{"compound": "amorphous GaSnZnO with metal composition Ga:Sn:Zn = 1:2:4 in atomic ratio", "method": "HSE", "remark": "a learned potential made the glass; not checked against measurements", "Ga contribution to the CBM [%]": 5, "Sn contribution to the CBM [%]": 19, "Zn contribution to the CBM [%]": 25, "O contribution to the CBM [%]": 51}